{"formula": "CH8N4O4S", "sg": "No. 2", "xc": "HSE06", "calculated bandgap [eV]": 7.0}